Simulation summary

formula & symmetry & system & expt. & functional & calculated band gap [eV] \\
\hline
Ti & R-3m & +1.6% uniaxial strain along [1-100] & unstrained Ti (hexagonal): band gap 0 eV (a metal, no gap) & DFT-PBEsol & 0.00 \\
Cu$_{7}$AgIn & Imm2, #44 & - & - & DFT-r2SCAN & 0.00 \\
MoPt2-type VNi$_{2}$ & - & - & - & HISS & 0.00 \\
Hf2OsPdP2 & P-4m2 & - & - & WC & 0.00 \\
InBi$_{2}$ & P6/mmm, #191 & +0.8% uniaxial strain along [1-100] & - & optB88-vdW & 0.00 \\
Mn2AlAu & P4/mmm & - & - & PBEsol+DMFT & 0.00 \\
PtNiAl2 & Pm-3m & - & - & DFT-HSE06 & 0.00 \\
V$_{6}$MoFe & P4/mmm, #123 & - & - & DFT-HSE06 & 0.00 \\
Ca$_{2}$Cu$_{3}$AlSn$_{4}$ & P$\bar{4}$m2, #115 & on the lattice of Ca2Cu3AlGe4 & - & TM & 0.00 \\
CdSe (cadmium selenide) & R3m, #160 & - & CdSe (hexagonal, point group 6mm): band gap 1.67 eV (single crystal, 298 K, direct) & DFT-r2SCAN & 1.07 \\
Mg$_{2}$Cd$_{8}$S$_{6}$TeSe$_{3}$ & Pm, #6 & at 6 GPa & - & DFT-HSE06 & 1.94 \\
MgSnSi$_{2}$O$_{6}$ & R$\bar{3}$, #148 & - & - & EV93 & 2.80 \\